First-principles data

PBEsol run on WSnO5 (Pmn21, #31), in the unit cell of TiWO5 finished: calculated electronic band gap = 0.7 eV